DFT results

TASK run on N vacancy near the Si3N4/Al0.25Ga0.75N interface, polar faces of Al0.25Ga0.75N, 5.9 Å inside Al0.25Ga0.75N from its N-polar (000-1) interface with Si3N4 (interface 2), bonded to 2 Al and 2 Ga (remark: one site in one model; shallow levels aren't counted) finished: stable defect charge at EF − EV = 0, with EV that of Al0.25Ga0.75N = 1 e, charge state with the lowest formation energy for EF at the CBM of Al0.25Ga0.75N = -1 e